Q: What does r²SCAN give for triclinic BeAg2HfTe3Se (space group P1)?
A: The formation energy is -0.48 eV per atom.

Q: What does MS0 give for orthorhombic ordered Hf0.5Zr0.5PtGa2 (space group Amm2)?
A: The formation energy is -0.88 eV per atom.

Task: estimate the GGA-PBEsol result for tetragonal MgPd2Ga (space group P4/mmm).
Answer: formation energy -0.71 eV per atom

Q: What does GGA-PBEsol give for orthorhombic ordered YSi1.5Ge0.5 (space group C222_1)?
A: The formation energy is -0.61 eV per atom.

Q: What does r²SCAN+D3(BJ)-ATM give for SiGe5Sb8 (space group Cc)?
A: The formation energy is 0.25 eV per atom.

Task: estimate the r²SCAN+D3(BJ) result for monoclinic AgGeSeS2 (space group C2/m).
Answer: formation energy -0.25 eV per atom

Q: What does GGA-PBEsol give for monoclinic ordered In0.25Al0.75Sb (space group Cm)?
A: The formation energy is -0.10 eV per atom.

Q: What does LDA give for orthorhombic BeCdSSe (space group Pmc2_1) (remark: doubtful: it includes the strain energy of another functional's geometry)?
A: The formation energy is -0.76 eV per atom.